{"formula": "La2CuAu3In4 intermetallic", "sg": "P-4m2, No. 115", "xc": "SCAN+rVV10", "remark": "doubtful", "electronic DOS in a window of about ±0.2 eV centered on the Fermi energy [states/eV per atom]": 0.492}
{"formula": "Ag3Cu5 intermetallic", "sg": "P2/m, No. 10", "case": "+3% biaxial strain parallel to (001)", "xc": "M06-SX", "remark": "doubtful: the k-mesh, or the interpolation on it, may be too coarse", "electronic DOS in a window of about ±0.2 eV centered on the Fermi energy [states/eV per atom]": 0.206}
{"formula": "Pt2TaS3Se3", "sg": "Cm, No. 8", "case": "+2.4% biaxial strain parallel to (100)", "xc": "rev-vdW-DF2", "electronic DOS in a window of about ±0.2 eV centered on the Fermi energy [states/eV per atom]": 0.506, "total energy per atom referenced to zero strain [meV atom⁻¹]": 5.365, "mean in-plane stress σ∥ (positive = tensile) [GPa]": 1.691}
{"formula": "Zr3Ta3In2 intermetallic", "sg": "I4mm, No. 107", "case": "lattice parameters set to Ta3Nb3In2 values", "xc": "PBEsol", "electronic DOS in a window of about ±0.2 eV centered on the Fermi energy [states/eV per atom]": 0.732, "polycrystalline shear modulus in the Voigt-Reuss-Hill approximation [GPa]": 68.85, "VRH Young's modulus [GPa]": 183.5, "single-crystal elastic constant C11 [GPa]": 310.8, "single-crystal elastic constant C12 [GPa]": 107.3, "single-crystal elastic constant C13 [GPa]": 149.1}
{"formula": "La2AuHgSi2 (lanthanum gold mercury silicide)", "sg": "P-6m2, No. 187", "xc": "HSE12s", "electronic DOS in a window of about ±0.2 eV centered on the Fermi energy [states/eV per atom]": 0.562}
{"formula": "Ta9Ir intermetallic", "sg": "C2/m, No. 12", "xc": "PBEsol", "electronic DOS in a window of about ±0.2 eV centered on the Fermi energy [states/eV per atom]": 0.912}
{"formula": "Au3AgIn3Sb2 (gold silver indium antimonide)", "sg": "I-4m2, No. 119", "xc": "PBEsol", "electronic DOS in a window of about ±0.2 eV centered on the Fermi energy [states/eV per atom]": 0.281}
{"formula": "V3NbCN3", "sg": "P3m1, No. 156", "case": "lattice parameters set to NbMo3CN3 values", "xc": "TPSS", "remark": "doubtful: the cells may be in different spin or electronic states, so their differences needn't come from the stated change", "electronic DOS in a window of about ±0.2 eV centered on the Fermi energy [states/eV per atom]": 0.724}
{"formula": "CaAg2 intermetallic", "sg": "Imma, No. 74", "xc": "TPSS", "electronic DOS in a window of about ±0.2 eV centered on the Fermi energy [states/eV per atom]": 0.383}
{"formula": "Nb5WCo4", "sg": "P4/mmm", "case": "+1.5% uniaxial strain along [001], other dimensions held", "xc": "SOGGA", "electronic DOS in a window of about ±0.2 eV centered on the Fermi energy [states/eV per atom]": 1.171, "total energy per atom referenced to zero strain [meV atom⁻¹]": 3.202, "stress along the uniaxial loading direction (positive for tension) [GPa]": 5.139}
{"formula": "Ta3TeSe5", "sg": "Cm, No. 8", "xc": "LDA", "remark": "doubtful", "electronic DOS in a window of about ±0.2 eV centered on the Fermi energy [states/eV per atom]": 0.411}
{"formula": "ZrNbSi2Bi2", "sg": "P4mm, No. 99", "case": "[001] axis strained uniaxially by +2.4%", "xc": "r²SCAN", "electronic DOS in a window of about ±0.2 eV centered on the Fermi energy [states/eV per atom]": 0.296, "total energy per atom referenced to zero strain [meV atom⁻¹]": 4.213, "stress along the uniaxial loading direction (positive for tension) [GPa]": 2.728}